DFT results

| compound | case | method | remark | mean reaction energy (from zero up to this coverage) [eV] |
|---|---|---|---|---|
| initially bare InP(110), after adsorbing 1.4 I per nm² | reaction I(g) → I(surface), 1.47 nm² cell | RPBE//r²SCAN+rVV10 | r2SCAN+rVV10 missed its lab check on metals | -1.70 |